compound; space group; theory; result; measured
CdCl2-type cadmium dibromide; R3̄m, No. 166; PBE+D3(BJ); "elastic modulus C33 21.82 GPa; elastic modulus C44 5.51 GPa; Poisson's ratio (Voigt–Reuss–Hill average) 0.292"; -
Na2TaNbO6; R3; PBE; "elastic modulus C33 92.62 GPa; elastic modulus C44 24.31 GPa; Poisson's ratio (Voigt–Reuss–Hill average) 0.289; isotropic aggregate VP 4.994 km/s; shear sound speed (polycrystalline) 2.718 km/s; Debye temperature ΘD from the average sound velocity 380.9 K"; -
α-mercury(II) sulfide; -; PBEsol; "elastic modulus C33 55.76 GPa; elastic modulus C44 21.53 GPa; Poisson's ratio (Voigt–Reuss–Hill average) 0.210; isotropic aggregate VP 2.305 km/s; shear sound speed (polycrystalline) 1.396 km/s; Debye temperature ΘD from the average sound velocity 161.2 K"; "C33 48.6 GPa (α (cinnabar)), C44 21.4 GPa (α (cinnabar), single crystal, constant electric field), longitudinal speed of sound 2.4 km/s (cinnabar), transverse speed of sound 1.27 km/s (cinnabar); HgS (phase not stated): Debye temperature 152 K (calorimetric, extrapolated to 0 K)"
4H diamond (carbon); P6₃/mmc, No. 194; rev-vdW-DF2; "elastic modulus C33 1233 GPa; elastic modulus C44 476.1 GPa; Poisson's ratio (Voigt–Reuss–Hill average) 0.068; empirical Vickers hardness estimate 78.78 GPa; isotropic aggregate VP 17.97 km/s; shear sound speed (polycrystalline) 12.23 km/s"; C (diamond, Fd-3m): Poisson's ratio 0.07 (CVD), Knoop hardness 7000 kgf/mm² (natural), longitudinal speed of sound 18000 m/s, transverse speed of sound 12.8 km/s
InBN2; P-4m2; PBE; "elastic modulus C33 405.6 GPa; elastic modulus C44 112.3 GPa; Poisson's ratio (Voigt–Reuss–Hill average) 0.272; isotropic aggregate VP 7.464 km/s; shear sound speed (polycrystalline) 4.175 km/s; Debye temperature ΘD from the average sound velocity 639.1 K"; -
InGa₃Te₄; P3m1, No. 156; PBE+D3(BJ); "elastic modulus C33 33.32 GPa; elastic modulus C44 11.68 GPa; Poisson's ratio (Voigt–Reuss–Hill average) 0.240"; -
HfNbO₄; I4̄m2, No. 119; PBEsol; "elastic modulus C33 145.7 GPa; elastic modulus C44 20.65 GPa; Poisson's ratio (Voigt–Reuss–Hill average) 0.433; isotropic aggregate VP 5.413 km/s; shear sound speed (polycrystalline) 1.857 km/s; Debye temperature ΘD from the average sound velocity 264.2 K"; -
Cd₄Se₃Te; P3m1, No. 156; r2SCAN; "elastic modulus C33 77.51 GPa; elastic modulus C44 12.32 GPa; Poisson's ratio (Voigt–Reuss–Hill average) 0.363; isotropic aggregate VP 3.476 km/s; shear sound speed (polycrystalline) 1.614 km/s; Debye temperature ΘD from the average sound velocity 173.4 K"; -
GaSc₂N₃; P3̄m1, No. 164; PBE; "elastic modulus C33 410.1 GPa; elastic modulus C44 85.97 GPa; Poisson's ratio (Voigt–Reuss–Hill average) 0.280; isotropic aggregate VP 8.154 km/s; shear sound speed (polycrystalline) 4.506 km/s; Debye temperature ΘD from the average sound velocity 674.4 K"; -
Ga₂SeS; P3̄m1, No. 164; LDA; "elastic modulus C33 37.93 GPa; elastic modulus C44 9.07 GPa; Poisson's ratio (Voigt–Reuss–Hill average) 0.253"; -
HfSSe; P3m1, No. 156; rev-vdW-DF2; "elastic modulus C33 39.54 GPa; elastic modulus C44 11.74 GPa"; -
Ta₂NbGe₃; P3̄m1, No. 164; r2SCAN; "elastic modulus C33 211.1 GPa; elastic modulus C44 124.8 GPa; Poisson's ratio (Voigt–Reuss–Hill average) 0.298; isotropic aggregate VP 4.974 km/s; shear sound speed (polycrystalline) 2.670 km/s; Debye temperature ΘD from the average sound velocity 339.2 K"; -
ScInAlN₃; P3m1, No. 156; PBEsol; "elastic modulus C33 438.9 GPa; elastic modulus C44 112.3 GPa; Poisson's ratio (Voigt–Reuss–Hill average) 0.251; isotropic aggregate VP 8.042 km/s; shear sound speed (polycrystalline) 4.637 km/s; Debye temperature ΘD from the average sound velocity 695.4 K"; -
WZrS₂Te₂; P6̄m2, No. 187; r²SCAN+rVV10; "elastic modulus C33 48.09 GPa; elastic modulus C44 14.48 GPa"; -
Sn₂GeSiO₈; I4̄, No. 82; PBEsol; "elastic modulus C33 221.1 GPa; elastic modulus C44 38.07 GPa; Poisson's ratio (Voigt–Reuss–Hill average) 0.368; isotropic aggregate VP 6.563 km/s; shear sound speed (polycrystalline) 3.000 km/s; Debye temperature ΘD from the average sound velocity 466.0 K"; -
K2Ca2AsBi; P4mm; PBE; "elastic modulus C33 30.90 GPa; elastic modulus C44 6.10 GPa; Poisson's ratio (Voigt–Reuss–Hill average) 0.281; isotropic aggregate VP 3.122 km/s; shear sound speed (polycrystalline) 1.724 km/s; Debye temperature ΘD from the average sound velocity 170.4 K"; -
Cu₂InAlO₄; P3̄m1, No. 164; PBE; "elastic modulus C33 407.3 GPa; elastic modulus C44 25.45 GPa; Poisson's ratio (Voigt–Reuss–Hill average) 0.349; isotropic aggregate VP 5.944 km/s; shear sound speed (polycrystalline) 2.865 km/s; Debye temperature ΘD from the average sound velocity 416.2 K"; -
CdHgS₂; P4̄m2, No. 115; LDA; "elastic modulus C33 79.64 GPa; elastic modulus C44 26.00 GPa; Poisson's ratio (Voigt–Reuss–Hill average) 0.382; isotropic aggregate VP 3.751 km/s; shear sound speed (polycrystalline) 1.637 km/s; Debye temperature ΘD from the average sound velocity 190.2 K"; -
MgNi₄S₆; R3̄, No. 148; PBEsol; "elastic modulus C33 184.7 GPa; elastic modulus C44 38.37 GPa; Poisson's ratio (Voigt–Reuss–Hill average) 0.362; isotropic aggregate VP 6.030 km/s; shear sound speed (polycrystalline) 2.800 km/s; Debye temperature ΘD from the average sound velocity 386.9 K"; -
KTlSnF6; P3m1; PBE; "elastic modulus C33 31.07 GPa; elastic modulus C44 3.10 GPa; Poisson's ratio (Voigt–Reuss–Hill average) 0.373; isotropic aggregate VP 2.479 km/s; shear sound speed (polycrystalline) 1.115 km/s; Debye temperature ΘD from the average sound velocity 143.8 K"; -
zinc tin trioxide; R32, No. 155; PBEsol; "elastic modulus C33 247.9 GPa; elastic modulus C44 52.51 GPa; Poisson's ratio (Voigt–Reuss–Hill average) 0.352; isotropic aggregate VP 6.022 km/s; shear sound speed (polycrystalline) 2.880 km/s; Debye temperature ΘD from the average sound velocity 428.5 K"; -
InNbS4; R-3m; LDA; "elastic modulus C33 118.6 GPa; elastic modulus C44 25.57 GPa"; -
Cr₃Ge₂; P6̄m2, No. 187; PBEsol; "elastic modulus C33 366.2 GPa; elastic modulus C44 58.31 GPa; Poisson's ratio (Voigt–Reuss–Hill average) 0.336; isotropic aggregate VP 6.261 km/s; shear sound speed (polycrystalline) 3.115 km/s; Debye temperature ΘD from the average sound velocity 437.3 K"; -
NaCuTaNbO₆; R3, No. 146; LDA; "elastic modulus C33 262.0 GPa; elastic modulus C44 57.87 GPa; Poisson's ratio (Voigt–Reuss–Hill average) 0.363; isotropic aggregate VP 6.349 km/s; shear sound speed (polycrystalline) 2.942 km/s; Debye temperature ΘD from the average sound velocity 444.2 K"; -